crystal & system & method & total boron spin population [electrons] & total nitrogen spin population [electrons] & total oxygen spin population [electrons] & total silicon spin population [electrons] \\
\hline
h-boron nitride & Si$_{B}$–O$_{N}$ pair, experimental lattice parameters, q = +1, S = 1/2, approximately Cs symmetry & r²SCAN on HSE06 geometries & 0.08 & 0.27 & 0.07 & 0.58 \\